[r2SCAN+rVV10] C13H16BF2NO3 in #1: electron effective mass = 7.20 electron masses
[DFT (r2SCAN)] AgLa3GeS7 in #173: electron effective mass = 1.20 electron masses
[r2SCAN+rVV10] RbMnAs in P4/nmm: electron effective mass = 0.31 electron masses
[r2SCAN+rVV10] Bi2ZnK4 in #20: electron effective mass = 0.18 electron masses
[r2SCAN+U] BaFe2(PO4)2 in P1: electron effective mass = 15.00 electron masses
[r2SCAN+rVV10] Tb2GeBr2 in #164: electron effective mass = 0.29 electron masses
[r2SCAN+rVV10] NdO4N in #54: electron effective mass = 9.70 electron masses
[DFT (r2SCAN)] GeTa2O6 in Cc: electron effective mass = 2.50 electron masses
[r2SCAN+rVV10] Ca2P2Se6 in R-3: electron effective mass = 0.91 electron masses
[r2SCAN+U] CoZn2Cs3F9 in #166: electron effective mass = 12.00 electron masses
[r2SCAN+rVV10] C11H18N4O2S2 in P-1: electron effective mass = 15.00 electron masses
[DFT (r2SCAN)] Os2La3O10 in #12: electron effective mass = 13.00 electron masses